Simulation summary

the [In(C$_3$H$_{11}$N$_2$)(OH)(H$_2$O)$_4$]3+ cation in aqueous media (octahedral, singlet, ligand bound by 1 amine N, protonated at amine N; ligand, in any protonation state: 1,3-diaminopropane) was studied in ωB97M-V/SMD//B3LYP-D4 with no outer waters, where its In-N(amine) bond order (Wiberg) equals 0.40, its WBO(In–OH) equals 0.55, its lowest Wiberg index between indium and an aqua ligand equals 0.28 and its WBI_max(In–OH₂) equals 0.29.